r2SCAN, at 300 K with vibrations run on rhombohedral Ti3Nb3Sn2 (R32, rhombohedral) finished: phonon-corrected volume V at room temperature from the r2SCAN meta-GGA = 18.43 Å³ per atom
r²SCAN run on Ba2Ir3O8 (C2/m) finished: crystal density = 8.27 g/cm^3, decomposition energy ΔEd (compound minus competing phases) = 41 meV per atom, E_coh = 5.27 eV atom⁻¹